Hf$_{2}$ZrNb$_{2}$N$_{5}$ (R-3m, no. 166); MACE-MPA-0 (machine-learned potential); frequency of the lowest Γ-point optical mode (negative values denote imaginary frequencies): 71.99 1/cm
Au$_{3}$Ag$_{3}$Sn$_{2}$ (Pm, no. 6); GGA-PBEsol (remark: doubtful); density of electronic states g(E) within roughly 0.2 eV on either side of the Fermi level: 0.312 states/eV per atom
ZrCd2 (Fd-3m); GGA-PBEsol; density of electronic states g(E) within roughly 0.2 eV on either side of the Fermi level: 1.346 states/eV per atom; Voigt–Reuss–Hill shear modulus: 46.26 GPa; aggregate Young's modulus Y (VRH): 119.8 GPa; elastic constant C$_{11}$: 156.5 GPa; elastic constant C$_{12}$: 68.00 GPa; elastic constant C$_{44}$: 47.66 GPa
NbSe$_{2}$ (P6$_{3}$/mmc, no. 194); GFN1-xTB (tight binding); frequency of the lowest Γ-point optical mode (negative values denote imaginary frequencies): 14.04 1/cm